When TiMoTaC3 in P3m1 (-3% uniaxial strain along [0001]) is calculated with GGA-PBEsol, the V/N is 10 A^3/atom.

We ran HSEsol on Hf₂S₃Se in Fmm2 (12 GPa) and found that its D(E) averaged from about 0.2 eV below to about 0.2 eV above EF is 0.329 states/eV per atom.

In the lab, unstrained CdTe (F-43m) shows an electron mass of 0.11 m_e (298 K). When CdTe in P4₂/mnm ([001]–[110] shear strain: +1.12%) is calculated with GLLB-SC, the CBM effective mass is 0.10 m_0.

We ran HSE06 on UCr₄C₄ in I4/m and found that its E_form is 0.2 eV atom⁻¹.